DFT results

Q: What does r2SCAN give for C11b Cr2Al (I4/mmm) (-1.6% biaxial strain in the (110) plane)?
A: The density of states N(E) averaged over approximately E_F ± 0.2 eV is 0.772 states/eV per atom, the mean Fermi speed is 3.006 10⁵ m/s, the ΔE vs. the undeformed cell is 8.214 meV/atom and the average in-plane stress (σ_xx + σ_yy)/2 (tensile > 0) is -6.753 GPa.

Q: What does PBEsol give for Ta2WNb (F-43m) (in the Ta2WMo lattice)?
A: The density of states N(E) averaged over approximately E_F ± 0.2 eV is 0.968 states/eV per atom and the mean Fermi speed is 6.637 10⁵ m/s.

Q: What does vdW-DF2 give for Zn2PdNi (P4/mmm) (remark: doubtful)?
A: The density of states N(E) averaged over approximately E_F ± 0.2 eV is 0.339 states/eV per atom and the mean Fermi speed is 6.597 10⁵ m/s.

Q: What does PBEsol+SOC give for Sc4ZrRh (P4/mmm)?
A: The density of states N(E) averaged over approximately E_F ± 0.2 eV is 1.335 states/eV per atom.

Task: estimate the LDA result for BaSi2 (P6/mmm) (+1% [11-20] uniaxial strain).
Answer: density of states N(E) averaged over approximately E_F ± 0.2 eV 0.557 states/eV per atom, mean Fermi speed 5.504 10⁵ m/s, ΔE vs. the undeformed cell -0.068 meV/atom and axial stress under uniaxial loading (tensile positive) 0.093 GPa

Task: estimate the r2SCAN result for In2Al2PSb3 (R3m).
Answer: density of states N(E) averaged over approximately E_F ± 0.2 eV 0.032 states/eV per atom

Q: What does PBEsol give for Ta5Rh (C2/m)?
A: The density of states N(E) averaged over approximately E_F ± 0.2 eV is 0.578 states/eV per atom, the Hill shear modulus is 87.63 GPa, the Hill-averaged Young's modulus is 233.0 GPa, the Poisson's ratio (Hill) is 0.329, the speed of sound (longitudinal, polycrystalline) is 4.565 km s⁻¹ and the aggregate shear-wave velocity V_S is 2.304 km s⁻¹.

Q: What does LDA give for CaMgSi (P4/nmm)?
A: The density of states N(E) averaged over approximately E_F ± 0.2 eV is 0.138 states/eV per atom.

Task: estimate the HSE06 result for Ta2W2Re (I4mm).
Answer: density of states N(E) averaged over approximately E_F ± 0.2 eV 0.271 states/eV per atom

Task: estimate the HSE06 result for TiNbGe (Ima2).
Answer: density of states N(E) averaged over approximately E_F ± 0.2 eV 0.452 states/eV per atom

Q: What does r2SCAN give for Ba3SnN (Pm-3m)?
A: The density of states N(E) averaged over approximately E_F ± 0.2 eV is 1.423 states/eV per atom, the orientationally averaged unscreened plasma frequency is 2.791 eV and the (ρλ)_avg over directions is 16.77 10⁻¹⁶ Ω m².

Q: What does PBEsol give for 211 MAX phase V2AlC ((11-20) biaxial strain, ε = -0.5%)?
A: The density of states N(E) averaged over approximately E_F ± 0.2 eV is 0.544 states/eV per atom, the ΔE vs. the undeformed cell is 0.748 meV/atom and the average in-plane stress (σ_xx + σ_yy)/2 (tensile > 0) is -2.104 GPa.

Q: What does r2SCAN-L give for Hf3C2F (P-3m1)?
A: The density of states N(E) averaged over approximately E_F ± 0.2 eV is 0.320 states/eV per atom.

Q: What does AM05 give for AlPt2Si2 (C2/m)?
A: The density of states N(E) averaged over approximately E_F ± 0.2 eV is 0.256 states/eV per atom.

Task: estimate the r2SCAN result for Co2SiGe2 (P-3m1).
Answer: density of states N(E) averaged over approximately E_F ± 0.2 eV 0.423 states/eV per atom

Task: estimate the mBEEF result for LaYAuGe (Amm2).
Answer: density of states N(E) averaged over approximately E_F ± 0.2 eV 0.597 states/eV per atom and mean Fermi speed 2.978 10⁵ m/s